surface reaction RhF₆* + Zn* ⟶ RhF₅* + ZnF* on the Rh(111) slab / optB88-vdW//rev-vdW-DF2 (remark: this method puts whole depositions too far uphill) / reaction energy (each species adsorbed separately) -1.73 eV
Na + Si system (two neutral atoms in free space), lowest electronic state identified / scalar-relativistic r2SCAN / highest occupied orbital energy (0.1 Å apart) -2.47 eV / highest occupied orbital energy (0.125 Å apart) -2.64 eV / highest occupied orbital energy (0.15 Å apart) -2.91 eV / highest occupied orbital energy (0.2 Å apart) -3.56 eV / highest occupied orbital energy (0.25 Å apart) -4.16 eV / highest occupied orbital energy (0.3 Å apart) -4.61 eV
amorphous In-Ga-Zn oxide (In:Ga:Zn = 2:1:1), Zn atom (bonded to 4 O; 3.64 Å from the defect) at an O vacancy holding one H (charge +1; as H on metal; the missing O was bonded to 4 In; nearest metals In at 2.0 Å, In at 2.3 Å, In at 2.5 Å, In at 2.7 Å and In at 3.6 Å) / LAK on r2SCAN geometries (remark: such values missed their lab check; a learned potential made the glass) / quadrupole coupling C_Q of ⁶⁷Zn -15.5 MHz
amorphous TiSi, without spin, neighbours within 0.45 Å of the summed covalent radii / DFT-r2SCAN (remark: a learned potential made the glass) / mean Si-Si distance 2.48 Å / mean Si-Ti distance 2.68 Å / mean Ti-Ti distance 3.17 Å
CH₃C(C)C(CH)CH₃_ads → CH₃C(C)CCH₃_ads + CH_ads step on the Ru/Si-terminated surface of CsCl-type RuSi(110) / RPBE//rev-vdW-DF2 / activation barrier from the adsorbed reactant 1.24 eV
gas-phase reaction Rh(EtCp)(chd) → Rh(EtCp) + chd, chd: 1,3-cyclohexadiene / PBE0-D3(BJ) / shortest Rh-C distance to the leaving ligand in the reactant 2.088 Å / longest Rh-C distance to the leaving ligand in the reactant 2.126 Å / total Wiberg-Mayer bond order to the leaving ligand 1.83 / Bader charge on the leaving ligand in the reactant -0.23 e / electronic dissociation energy to unrelaxed fragments 522 kJ/mol
elemental iodine (Immm), r2SCAN-optimized geometry with lattice parameters a < b < c / PBEsol + Boltzmann transport with a constant mean free path (remark: the same calculation in r2SCAN missed its lab check; without dispersion, so weakly bound layers or chains may lie too far apart; the lattice has imaginary phonons at 295 K in one or more functionals; so anisotropic that a polycrystal's value can lie far from the mean; numerically unsure, as it hardly conducts in one direction) / apparent carrier density from the size of the mean Hall coefficient at 295 K 0.839 ×10²² cm⁻³
diamond cubic Si (Fd-3m), Ni on Si's site / DFT-HSE06 (remark: less sure for a partly filled d or f shell; this method missed its lab check) / transition level above valence band (0/-1) 0.60 eV / transition level below conduction band (0/-1) 0.54 eV; vs observed: Si (Fd-3m): defect level above the valence band 0.18 eV (for Ni, acceptor, atomic configuration uncertain, Hall effect or DLTS), defect level below the conduction band 0.43 eV (for Ni, acceptor)
sinoite (disilicon dinitride oxide), lithium hopping between interstitial positions, path: the lowest for long-range travel along one line, charge +1 / DFT-r2SCAN (remark: not checked against measurements) / migration barrier 0.15 eV / migration volume (positive if pressure raises the barrier) 5.6 Å³ / slope of the migration barrier with tensile biaxial strain in the (001) plane -70 meV/% / slope of the migration barrier with tensile strain under uniaxial stress along [100] 9 meV/%
gas-phase reaction SiCl(CH3)3 + Si(NH2)4 → Si(CH3)3(NH2) + SiCl(NH2)3, second reactant: a molecular model of an amino group; surface modeled: silicon nitride / ωB97X-D3(BJ) / reaction entropy at 298 K and 1 bar 33.6 J/(mol K) / zero-point contribution to the reaction enthalpy -3.5 kJ/mol
CF₄ on the 0.5 ML threefold-O (2×1) precovered W(110) surface, not dissociated, surface concentration 0.88E14 cm-2 / rev-vdW-DF2 (remark: not checked against measurements) / adsorption energy (negative if bound) -0.17 eV
the gas-phase dissociative ionization e⁻ + AlCl(SH) → Al(SH) + Cl⁺ + 2 e⁻ / r2SCAN-D4//ωB97X-D3(BJ) (remark: not checked against measurements) / thermochemical threshold energy at 0 K 16.67 eV
4H-carborundum, carbon-site fluorine complexed with a vacant carbon site, 4H polytype, charge 0, spin 1/2, on the quasi-cubic site of C and the quasi-cubic site of C, about C1 symmetry, nucleus: C with 4 Si at 1.86 to 1.89 Å, 4.57 Å from the atom with the most spin / r2SCAN on HSE06 geometries (remark: in a test radical the isotropic part was over 25% off the all-electron value) / isotropic ¹³C hyperfine coupling a 25.6 MHz / axial ¹³C hyperfine coupling b (A∥ = a + 2b) 0.81 MHz
Si₃₆N₂₂C₂₈H₅₄ model of a-SiCN:H at 39 at% H, reaction Si-C + HCl → Si-Cl + H-C of one molecule with one Si-C bond, product of attack on Si bonded to 2 N and 2 C, at one 1.92 Å bond chosen for a low-energy TS, the leaving C linked to 1 H and 3 Si with angles of 93°, 102° and 146° to that bond / r2SCAN+rVV10 (remark: the glass is a bond-switching model) / distance from the attacked Si to the leaving C 3.11 Å / distance from the attacked Si to the molecule's Cl 2.10 Å / distance from the molecule's Cl to the transferred H 4.01 Å / distance from the leaving C to the transferred H 1.10 Å
aqueous half-reaction [SnF4(OH)2]²⁻ + 2 H⁺ + 2 e⁻ ⇌ [SnF4]²⁻ + 2 H2O / DLPNO-CCSD(T)/CBS//B3LYP-D4 plus ωB97M-V/SMD solvation with no outer waters (remark: the same calculation in ωB97M-V/SMD missed its lab check; the method's mean absolute error on like measurements is 0.29 V) / standard reduction potential vs SHE -0.17 V
monoclinic ZrO2 (P21/c), C on O's site next to interstitial H, in its lowest form at each charge / DFT-r2SCAN (remark: not checked against measurements) / relaxation volume (charge -1, Fermi level at the valence band top) 8.8 Å³ / relaxation volume (charge -1, Fermi level at the conduction band bottom) 8.6 Å³ / slope of the formation energy with tensile biaxial strain in the (001) plane (charge -1, Fermi level at the valence band top) -118 meV/% / slope of the formation energy with tensile strain under uniaxial stress along [100] (charge -1, Fermi level at the valence band top) -76 meV/%
a Si dangling bond (backed by two Si and one O) near the interface of SiO2 on Si(001) (model 3), 0.7 Å into the Si from interface 2, total charge 0, reaction: Si• + H2O → Si-OH + H / DFT-HSE06 (remark: one path at one site in one model; the released atom ends up bonded, not free; an end point may not be fully relaxed; the path dips below its end; not checked against measurements) / energy of the final state relative to the neutral dangling bond alone and H2O in the gas 0.25 eV
CH4 adsorbed on Si-terminated tetragonal WSi2(112) / r2SCAN+rVV10//rev-vdW-DF2 (remark: the same calculation in rev-vdW-DF2 missed its lab check on binding energies) / harmonic free energy of adsorption at 10 Pa (200 °C) 0.65 eV / harmonic free energy of adsorption at 10 Pa (300 °C) 0.80 eV / harmonic free energy of adsorption at 10 Pa (400 °C) 0.94 eV
fragmentation of surface-bound SiIN(CH₃)₂ into N(CH₃)₂ and SiI adsorbates on ZrSi₂(021) (Si as the terminating layer, unit cell edges c < a < b) / rev-vdW-DF2 (remark: this method missed its lab check) / activation barrier from the adsorbed reactant 0.41 eV
gas-phase dissociation FeCpCl⁻ → FeCl + Cp⁻ / ωB97M-V//ωB97X-D3(BJ) (remark: not checked against measurements; a ground state's spin is unsure) / dissociation energy at 0 K 3.40 eV
substitutional Mg at a site 2.2 Å below the Ir(111) surface / r2SCAN+rVV10 on rescaled rev-vdW-DF2 geometries (remark: the same calculation in rev-vdW-DF2 missed its lab check on pure metals) / substitution energy (Mg taken from solid Mg, Ir returned to solid Ir) -1.21 eV / segregation energy (from the like site 4.4 Å deep, negative if this site is favored) -0.63 eV
Ru(0001) (clean surface), reaction [C6H17NSi2]H* + Ru(EtCp)2 → [C6H17NSi2]Ru(EtCp)* + EtCpH (Ru(EtCp)2 = bis(ethylcyclopentadienyl)ruthenium) at a full inhibitor layer of hexamethyldisilazane (bound by SiMe3(NHSiMe3) → Si2C6H18N* + ½ H2; 1.9 per nm²), less one molecule per cell,, A = 1.57 nm², P = 10 Pa / transition-state theory on rev-vdW-DF2//r2SCAN+rVV10 (remark: not checked against measurements; other bonds change too; the product can fall back, so it assumes a further step that takes 1 s; with estimated vibrations) / log10 of the net rate per site in s⁻¹, ignoring competing reactions (150 °C) -22.9 / log10 of the net rate per site in s⁻¹, ignoring competing reactions (250 °C) -18.3 / log10 of the net rate per site in s⁻¹, ignoring competing reactions (350 °C) -15.1
OH- and NH-terminated β-Si₃N₄(0001) (6.0 OH/nm², 6.0 NH/nm²), reaction O-H* + butanal → O-(butanal·H)*, A = 1.50 nm², P = 10 Pa / transition-state theory on r2SCAN+rVV10 (remark: this method missed its lab check on sticking probabilities; an unconfirmed saddle; the product can fall back, so it assumes a further step that takes 1 s; the slab has a lower form; with estimated vibrations) / log10 of the net rate per site in s⁻¹, ignoring competing reactions (150 °C) -5.6 / log10 of the net rate per site in s⁻¹, ignoring competing reactions (250 °C) -7.3 / log10 of the net rate per site in s⁻¹, ignoring competing reactions (350 °C) -8.5 / log10 of the net rate per site in s⁻¹, ignoring competing reactions (450 °C) -9.3
conversion of cyclo[CH₂CH₂CH₂CH₂CH₂CH₂CH₂CH]* to cyclo[CH₂CH₂CH₂CH₂CH₂CH₂CHCH]* + H* over PtSi(011) (Si-terminated, axes chosen so that b < a < c) / rev-vdW-DF2 (remark: not checked against measurements) / reaction energy (each species adsorbed separately) -0.20 eV